Computed values

Cd₅STe₄ in C2/m, #12 was studied in rMS-RPBEl, where its calculated E_gap equals 0.0 eV.
Within PBEsol, Hf₆PdRhCo₂Cu₂Al₆ in P6̄, #174 is found to have a mixing energy relative to Hf₃RhCoCuAl₃ and Hf₃PdCoCuAl₃ in the P6̄ structure of -0.090 meV per atom.
A chromium atom occupying a germanium lattice site (CrGe) in chalcopyrite CdGeAs₂ (12.5% Cr) was studied in HSE06, where its calculated largest gap near EF equals 0.501 eV, its calculated gap between the highest occupied and lowest unoccupied levels equals 0.501 eV, its total magnetization of the cell equals 2 Bohr magnetons and its largest local spin magnetic moment μ_spin equals 3.049 Bohr magnetons. Experimentally, undoped CdGeAs2 (chalcopyrite, I-42d) has a band gap of 0.53 eV (298 K).
Within r2SCAN+SOC, La₄Au₆CuAgAl₈ in I4̄2m, #121 is found to have an average DOS within approximately ±0.4 eV of the Fermi level of 0.484 states/eV per atom and a mixing energy relative to La₂Au₃AgAl₄ and La₂Au₃CuAl₄ in the P4̄m2 structure of -3.335 meV per atom.